Simulation summary

With harmonic transition-state theory on r2SCAN+rVV10//rev-vdW-DF2, we obtain for the bond-breaking step that turns adsorbed CCN into adsorbed C2 plus nitrogen adatom on Ni/Si-terminated NiSi(111) (remark: the same calculation in rev-vdW-DF2 missed its lab check on barriers) a log10 of the forward rate constant in s⁻¹ (200 °C) of -4.7, a log10 of the forward rate constant in s⁻¹ (300 °C) of -1.5, a log10 of the forward rate constant in s⁻¹ (400 °C) of 0.8 and a log10 of the backward rate constant in s⁻¹ (300 °C, per site at unit coverages) of 1.0.